At the SG4 level, V(Rh)× (site 3 of 3) in Rh₅PtAl₆ (Cmmm) (relative to the pure elements, supercell of 36 atoms) (remark: doubtful: it includes the strain energy of another functional's geometry) shows an energy of formation of 2.07 eV.
According to PET-OMat-S (machine-learned potential), VCo2Si3 (R3m) has a lowest optical-branch frequency at the BZ center (negative for an imaginary mode) of 154.1 1/cm.
According to SCAN, a neutral Cu interstitial in MgZnO2 (P63mc) (32-atom cell, from the pure elements) (remark: doubtful: it includes the strain energy of another functional's geometry) has an energy of formation of 4.28 eV.
According to GGA-PBEsol, V(Mn)× in HfMnInS₃ (Cmcm) (36-atom simulation cell) (remark: not the ground state) has a near-Fermi-level density of states (DOS, window half-width ≈ 0.4 eV) of 0.372 states/eV per atom, a DOS spin polarization near E_F of -40.12 %, a net spin magnetisation per cell of 18.23 μ_B and a largest local magnetic moment (spin contribution) of 3.276 μ_B.
At the MACE-MPA-0 (machine-learned potential) level, a (100)-oriented surface of YCuSb₂ (P4/nmm) (thickness t = 4.3 Å) shows an E_surf of 0.62 J/m2.
At the HSE level, N(As)× (next to 3 Al and 1 In) in InAl₂N₂As (Cm) (36-atom simulation cell) shows a near-Fermi-level density of states (DOS, window half-width ≈ 0.4 eV) of 0.038 states/eV per atom.
According to mBEEF, a (100)-oriented surface of HfZrCoAs (P2₁/m) (thickness t = 9.9 Å) has a vacuum work function of 4.05 eV.
According to PET-OMat-S (machine-learned potential), CaPd₂NiGa₄ (R3̄m) has a lowest optical-branch frequency at the BZ center (negative for an imaginary mode) of 49.81 1/cm.
At the GGA-PBEsol level, the (001) surface of Fe6CoPd5 (Immm) (11.2 Å film) shows an E_surf of 2.06 J/m2.
According to optB86b-vdW, MnNiSn (F4̄3m) (remark: doubtful: it includes the strain energy of another functional's geometry) has an E_f of -0.05 eV/atom.
At the HSE level, TiMoGe4 (C2/m) shows a near-Fermi-level density of states (DOS, window half-width ≈ 0.4 eV) of 0.282 states/eV per atom.
According to BEEF-vdW, a (110)-oriented surface of Ru₂Ni₂Cu (I4/mmm) (thickness t = 3.7 Å) (remark: doubtful: it includes the strain energy of another functional's geometry) has an E_surf of 2.37 J/m2.
At the PBEsol+SOC level, a (0001) thin film of Fe₂Co₃ (approx. thickness: 8 Å, orientation: {111} (parent cubic basis), substitution: Mn for outermost Co) shows a net spin moment of 2.44 μB/atom.
At the LDA+SOC level, the (110) surface of Cs2NaScH6 (Fm-3m) (12.5 Å film) shows a theoretical E_g of 2.27 eV.
According to r²SCAN+D3(BJ), TiSn₂S₂SeTe₃ (P1) has a mean Sn–neighbor distance (6 nearest neighbors) of 2.807 Å.
At the r²SCAN level, a (112̄0)-oriented surface of MgV₄AlC₂ (P6̄m2) (thickness t = 4.4 Å) shows a mean distance to the closest neighbouring atom of 2.133 Å, a vertical distance between the film's topmost and bottommost nuclei of 3.211 Å and a smallest interatomic separation of 1.888 Å.
At the v2-sregTM level, a (010)-oriented surface of InAlBSb₃ (Imm2) (thickness t = 4.2 Å) shows an electron affinity χ of 3.93 eV.
At the vdW-DF3-opt2 level, Sb(Ge) in Y₅Ge₃ (P6₃/mcm) (1-in-12 replacement) shows a near-Fermi-level density of states (DOS, window half-width ≈ 0.4 eV) of 0.657 states/eV per atom.
According to HSE, a (111)-oriented surface of Ni₆Zn₂C (Fm3̄m) (thickness t = 12.5 Å) has a theoretical E_g of 0.00 eV.
At the r²SCAN level, Li(Pd) in PdAl₂ (Pnma) (1-in-8 replacement) shows a unit-cell parameter a of 5.474 Å, a unit-cell edge length b of 4.118 Å, a cell parameter along the c axis of 8.095 Å, a ⟨d_NN⟩ (dopant site, 12-fold coordination) of 2.779 Å and a change in cell volume per atom of 1.907 %.
At the BEEF-vdW level, Ta(Nb) (3-fold site) in Nb₂CuCS₂ (P3m1) (1-in-8 replacement) (remark: doubtful: it includes the strain energy of another functional's geometry) shows a substitutional energy of 0.12 eV.
At the MACE-MPA-0 (machine-learned potential) level, Fe₂Al (I4₁/amd) shows a volume of 12.0 Å3/atom.
According to GGA-PBEsol, ordered SrS₀.₂₅Se₀.₇₅ (P2/c) has an aggregate shear-wave velocity V_S of 2.618 km s⁻¹ and a Debye temperature from elastic constants of 281.3 K.
According to GGA-PBEsol, Na(Cu) in rhombohedral LaCuO₃ (1-in-8 replacement) has a near-Fermi-level density of states (DOS, window half-width ≈ 0.4 eV) of 0.227 states/eV per atom.